{"compound": "Sr2FeF6", "space_group": "P21/c", "method": "r2SCAN+U", "Bader partial charge averaged over Sr sites [e]": 1.73, "Bader partial charge averaged over Fe sites [e]": 1.55, "Bader partial charge averaged over F sites [e]": -0.83}
{"compound": "Rh3SiB", "space_group": "P21/m", "method": "r2SCAN meta-GGA", "elastic stiffness C44 [GPa]": 118, "elastic stiffness C55 [GPa]": 73.6, "elastic stiffness C66 [GPa]": 111, "elastic stiffness C15 [GPa]": -40.2, "elastic stiffness C25 [GPa]": 0.8, "elastic stiffness C35 [GPa]": -15.3}
{"compound": "indium(III) bromide (InBr3)", "space_group": "C2/m", "method": "r2SCAN+rVV10", "energy above the convex hull [meV/atom]": 0.0, "E_coh per atom [eV/atom]": 2.78, "theoretical density [g/cc]": 4.76, "experiment": "cohesive energy 2.59 eV per atom (heats of formation), density 4.74 g/cm³ (monoclinic)"}
{"compound": "Cr3(P2O7)2", "space_group": "P21/c", "method": "r2SCAN+U", "N(EF) [per eV per atom]": 0.18}
{"compound": "Mg3NiSi3", "space_group": "C2/m", "method": "r2SCAN meta-GGA", "ε2 at 3 eV excluding the intraband (Drude) term": 21, "ε2 at 5 eV excluding the intraband (Drude) term": 8.5}
{"compound": "RbScSiSe4", "space_group": "P21/m", "method": "r2SCAN+rVV10", "atomic volume [Å3/atom]": 27.1}
{"compound": "Mg4SnSi", "space_group": "R-3m", "method": "r2SCAN shifted to the HSE06 gap", "index of refraction at 589 nm for light polarized perpendicular to the c-axis": 5.33, "refractive index along the c axis at 589 nm": 5.15}
{"compound": "C9H13NO10", "space_group": "P-1", "method": "HSE06 hybrid DFT", "theoretical direct band gap [eV]": 4.87, "theoretical fundamental gap including spin–orbit effects [eV]": 4.87}
{"compound": "C6H10Cl6O2", "space_group": "P21/c", "method": "HSE06 hybrid DFT", "theoretical direct band gap [eV]": 5.36, "theoretical fundamental gap including spin–orbit effects [eV]": 5.30}
{"compound": "Ac2Ni2I", "space_group": "P-6m2", "method": "r2SCAN+rVV10", "ε2 at 0.5 eV excluding the intraband (Drude) term": 22, "ε2 at 0.75 eV excluding the intraband (Drude) term": 11, "ε2 at 1 eV excluding the intraband (Drude) term": 12, "ε2 at 1.25 eV excluding the intraband (Drude) term": 26, "ε2 at 1.5 eV excluding the intraband (Drude) term": 25, "ε2 at 2 eV excluding the intraband (Drude) term": 10}
{"compound": "TaNiRuIr", "space_group": "Pmmm", "method": "r2SCAN meta-GGA", "shortest Ni–Ir bond length [Å]": 2.66, "shortest Ta–Ru bond length [Å]": 2.66}
{"compound": "Ca2YIrO6", "space_group": "P21/c", "method": "r2SCAN meta-GGA", "density of states at the Fermi energy including spin-orbit interaction [per eV per atom]": 0.21, "cohesion energy calculated with SO coupling [eV/atom]": 5.78}
{"compound": "Ra2YCr3O8", "space_group": "P4/mmm", "method": "r2SCAN+U", "per-atom electron population of the occupied Y(4d) states": 1.2, "occupied Y 4d band center relative to the Fermi level [eV]": -4.68, "per-atom electron population of the occupied Cr(3d) states": 4.2, "occupied Cr 3d band center relative to the Fermi level [eV]": -3.13, "per-atom electron population of the occupied O(2p) states": 5.1, "occupied O 2p band center relative to the Fermi level [eV]": -3.67}
{"compound": "vanadium sesquioxide (V2O3)", "space_group": "P1", "method": "r2SCAN+U", "enthalpy of formation [eV/atom]": -2.45, "experiment": "V2O3 (hexagonal, R-3c): formation enthalpy -1218.8 kJ/mol, or -2.5264 eV/atom (298 K)"}
{"compound": "La6AuIn", "space_group": "I4/mmm", "method": "r2SCAN meta-GGA", "ωp [eV]": 2.95, "rms Fermi velocity ⟨v_F²⟩^(1/2) [×10⁵ m/s]": 3.15, "figure of merit ρ0λ [×10⁻¹⁶ Ω m²]": 19.4, "lowest plasma frequency ωp [eV]": 2.72, "maximum plasma frequency [eV]": 3.05, "best-axis ρλ [×10⁻¹⁶ Ω m²]": 17.4}
{"compound": "La3Mg2Ga4", "space_group": "C2/m", "method": "r2SCAN meta-GGA", "mean imaginary part of the interband dielectric function from 800 to 2500 nm": 28}
{"compound": "Rb3LaAc2Te6", "space_group": "C2/m", "method": "r2SCAN+rVV10", "Bader partial charge averaged over Rb sites [e]": 0.79, "Bader partial charge averaged over La sites [e]": 1.78, "Bader partial charge averaged over Ac sites [e]": 1.92, "Bader partial charge averaged over Te sites [e]": -1.33}
{"compound": "CsRb(IO3)2", "space_group": "Pm", "method": "r2SCAN meta-GGA", "per-atom electron population of the occupied O(2p) states": 5.0, "barycentre of the filled part of the O 2p band referenced to the valence band edge Ev [eV]": -2.15}
{"compound": "BaTeS2O8", "space_group": "C2/m", "method": "r2SCAN meta-GGA", "theoretical volume deformation potential of the minimum direct band gap [eV]": 1.77, "inverse volume compressibility [GPa]": 42.6}
{"compound": "MnIn2SnO6", "space_group": "R3", "method": "r2SCAN+U", "slope of Eg versus pressure [meV/GPa]": -4.0, "theoretical volume deformation potential of the band gap aV [eV]": 0.66, "theoretical volume deformation potential of the minimum direct band gap [eV]": 0.66, "logarithmic volume derivative of the magnetic moment": 0.04, "inverse volume compressibility [GPa]": 165}
{"compound": "Ag5In", "space_group": "C2/m", "method": "r2SCAN meta-GGA", "Bader partial charge averaged over Ag sites [e]": -0.09, "Bader partial charge averaged over In sites [e]": 0.44}
{"compound": "C20H20N2O8", "space_group": "P-1", "method": "r2SCAN+rVV10", "effective mass of holes at an angle of 10° to [111] [m_0]": 20}
{"compound": "La2Pt3AuSn4", "space_group": "P-4m2", "method": "r2SCAN meta-GGA", "bare Drude plasma energy [eV]": 4.75, "minimum unscreened ħω_p over polarizations [eV]": 4.02, "energy of the lowest-lying plasmon [eV]": 12.04, "−ε1/ε2 at 633 nm": 0.06, "solar-weighted absorptance of an optically thick sample [%]": 44, "daylight transmission at 10 nm thickness [%]": 31}
{"compound": "SrCaAu6", "space_group": "Pm-3", "method": "r2SCAN meta-GGA", "N(EF) [per eV per atom]": 0.29}
{"compound": "Ru2HfIn", "space_group": "P4/mmm", "method": "r2SCAN meta-GGA", "theoretical fundamental gap including spin–orbit effects [eV]": 0.00}
{"compound": "Ba2SrSiO", "space_group": "P4/mmm", "method": "r2SCAN+rVV10", "magnitude of CQ(Sr) [MHz]": 76.0, "frequency of the uppermost Sr NQR line [MHz]": 12.7, "principal component of the electric field gradient at the silicon site [×10²¹ V/m²]": -1.63, "EFG asymmetry parameter η at the Si site": 0.00, "principal component of the electric field gradient at the oxygen site [×10²¹ V/m²]": 1.96, "EFG asymmetry parameter η at the O site": 0.00}
{"compound": "C22H16AgN2O8S8", "space_group": "P-1", "method": "r2SCAN+rVV10", "per-atom electron population of the occupied N(2p) states": 3.6, "occupied N 2p band center relative to the Fermi level [eV]": -4.14, "per-atom electron population of the occupied H(1s) states": 0.6, "occupied H 1s band center relative to the Fermi level [eV]": -7.06, "per-atom electron population of the occupied S(3p) states": 3.7, "occupied S 3p band center relative to the Fermi level [eV]": -5.48}
{"compound": "Rb2NpF8", "space_group": "I4/mmm", "method": "r2SCAN+U", "principal component of the electric field gradient at the rubidium site [×10²¹ V/m²]": 1.69, "EFG asymmetry parameter η at the Rb site": 0.00, "magnitude of CQ(Rb) [MHz]": 5.46, "frequency of the uppermost Rb NQR line [MHz]": 2.73, "principal component of the electric field gradient at the fluorine site [×10²¹ V/m²]": 9.87, "EFG asymmetry parameter η at the F site": 0.07}
{"compound": "NdRh2B2C", "space_group": "I4/mmm", "method": "r2SCAN meta-GGA", "elastic stiffness C11 [GPa]": 284, "elastic stiffness C12 [GPa]": 186, "elastic stiffness C13 [GPa]": 152, "elastic stiffness C33 [GPa]": 312, "elastic stiffness C44 [GPa]": 42.3, "elastic stiffness C66 [GPa]": 148}
{"compound": "NaGeWO5", "space_group": "C2/c", "method": "r2SCAN+U", "Néel temperature TN [K]": 45, "TMF [K]": 90, "Curie–Weiss temperature [K]": 61, "magnon bandwidth [meV]": 85, "maximum magnon velocity [km s⁻¹]": 10, "lowest spin-wave speed c_min [km s⁻¹]": 3.5}
{"compound": "FeNiPt4Ga2", "space_group": "P4/mmm", "method": "r2SCAN meta-GGA", "atomic volume [Å3/atom]": 14.1}
{"compound": "La2Rh4Sn3Ge", "space_group": "P-4m2", "method": "r2SCAN meta-GGA", "ωp [eV]": 3.83, "rms Fermi velocity ⟨v_F²⟩^(1/2) [×10⁵ m/s]": 4.43, "figure of merit ρ0λ [×10⁻¹⁶ Ω m²]": 15.7, "lowest plasma frequency ωp [eV]": 2.31, "maximum plasma frequency [eV]": 4.40, "best-axis ρλ [×10⁻¹⁶ Ω m²]": 12.0}